Simulation summary

When Ta4Nb4Mo3 [C2/m, #12] is calculated with r2SCAN meta-GGA, the density of states at the Fermi level with spin-orbit coupling is 0.99 per eV per atom.
When Ni3Sn4 [R-3m] is calculated with r2SCAN meta-GGA, the density of states at the Fermi level with spin-orbit coupling is 0.35 per eV per atom.
We ran r2SCAN meta-GGA on Ce2ReN3 [Immm, #71] and found that its density of states at the Fermi level with spin-orbit coupling is 0.59 per eV per atom.
We ran r2SCAN meta-GGA on HfNiCuAl [P-3m1, #164] and found that its density of states at the Fermi level with spin-orbit coupling is 0.43 per eV per atom and its cohesive energy Ec including the spin-orbit interaction is 5.04 eV per atom.
We ran r2SCAN meta-GGA on La2PdPt3Si4 [P-4m2, #115] and found that its density of states at the Fermi level with spin-orbit coupling is 0.49 per eV per atom.
When Sc3ZrBi4 [Cmmm, #65] is calculated with r2SCAN+rVV10, the density of states at the Fermi level with spin-orbit coupling is 0.42 per eV per atom.
We ran r2SCAN meta-GGA on BaAu2GaAl [P4/nmm, #129] and found that its density of states at the Fermi level with spin-orbit coupling is 0.54 per eV per atom.
We ran r2SCAN meta-GGA on V3Te2Se2 [C2/m, #12] and found that its density of states at the Fermi level with spin-orbit coupling is 0.15 per eV per atom.
When LaYBi [P4/nmm, #129] is calculated with r2SCAN+rVV10, the density of states at the Fermi level with spin-orbit coupling is 0.74 per eV per atom.
When RuRh9Pt2 [P4/mmm] is calculated with r2SCAN meta-GGA, the density of states at the Fermi level with spin-orbit coupling is 1.23 per eV per atom and the cohesive energy Ec including the spin-orbit interaction is 5.33 eV per atom.
We ran r2SCAN meta-GGA on Ti3NiIr2In2Al [Amm2, #38] and found that its density of states at the Fermi level with spin-orbit coupling is 0.21 per eV per atom.
When HgNi2S3 [P-3m1, #164] is calculated with r2SCAN meta-GGA, the density of states at the Fermi level with spin-orbit coupling is 0.18 per eV per atom.
We ran r2SCAN+rVV10 on Y3ScSb4 [Cmmm, #65] and found that its density of states at the Fermi level with spin-orbit coupling is 0.13 per eV per atom.
When Ca2In7Sn2 [C2/m, #12] is calculated with r2SCAN meta-GGA, the density of states at the Fermi level with spin-orbit coupling is 0.43 per eV per atom.
We ran r2SCAN+rVV10 on BaRhSb [P213, #198] and found that its density of states at the Fermi level with spin-orbit coupling is 0.25 per eV per atom.
We ran r2SCAN meta-GGA on Hf2CuB2 [Cmmm] and found that its density of states at the Fermi level with spin-orbit coupling is 0.35 per eV per atom and its cohesive energy Ec including the spin-orbit interaction is 6.34 eV per atom.
We ran r2SCAN meta-GGA on Ca2PdPt2 [Immm, #71] and found that its density of states at the Fermi level with spin-orbit coupling is 0.35 per eV per atom.
We ran r2SCAN meta-GGA on Ru5Ir [Cm, #8] and found that its density of states at the Fermi level with spin-orbit coupling is 0.76 per eV per atom and its cohesive energy Ec including the spin-orbit interaction is 6.18 eV per atom.
When La6SnBi2Te3 [C2/m] is calculated with r2SCAN+rVV10, the density of states at the Fermi level with spin-orbit coupling is 0.39 per eV per atom.
We ran r2SCAN meta-GGA on Mg5RhIr2 [Pbam, #55] and found that its density of states at the Fermi level with spin-orbit coupling is 0.23 per eV per atom and its cohesive energy Ec including the spin-orbit interaction is 3.65 eV per atom.
When LaIrAs [P63/mmc, #194] is calculated with r2SCAN meta-GGA, the density of states at the Fermi level with spin-orbit coupling is 0.90 per eV per atom.
When IrCu2Zn [I-4m2] is calculated with r2SCAN meta-GGA, the density of states at the Fermi level with spin-orbit coupling is 0.48 per eV per atom and the cohesive energy Ec including the spin-orbit interaction is 3.96 eV per atom.
We ran r2SCAN meta-GGA on YCoSn3 [Cmmm, #65] and found that its density of states at the Fermi level with spin-orbit coupling is 0.55 per eV per atom.
When ordered ZrAsTe0.5S0.5 [Imm2, #44] is calculated with r2SCAN meta-GGA, the density of states at the Fermi level with spin-orbit coupling is 0.06 per eV per atom.
When CaAuZn3 [I4mm] is calculated with r2SCAN meta-GGA, the density of states at the Fermi level with spin-orbit coupling is 0.43 per eV per atom.
When AgRhIO6 [P-31c, #163] is calculated with r2SCAN meta-GGA, the density of states at the Fermi level with spin-orbit coupling is 0.33 per eV per atom.
When ScZrIrPt [F-43m, #216] is calculated with r2SCAN meta-GGA, the density of states at the Fermi level with spin-orbit coupling is 0.69 per eV per atom and the cohesive energy Ec including the spin-orbit interaction is 6.32 eV per atom.
When BaMgAgAu [R3m, #160] is calculated with r2SCAN meta-GGA, the density of states at the Fermi level with spin-orbit coupling is 0.50 per eV per atom.
We ran r2SCAN+rVV10 on Rb4Pa3USe8 [R-3m, #166] and found that its density of states at the Fermi level with spin-orbit coupling is 0.52 per eV per atom.
We ran r2SCAN meta-GGA on HfFeSb [F-43m, #216] and found that its density of states at the Fermi level with spin-orbit coupling is 0.39 per eV per atom.
When Sr8Pd5Pt [I-4] is calculated with r2SCAN meta-GGA, the density of states at the Fermi level with spin-orbit coupling is 0.38 per eV per atom.
When VW4Mo3 [Immm] is calculated with r2SCAN meta-GGA, the density of states at the Fermi level with spin-orbit coupling is 0.41 per eV per atom.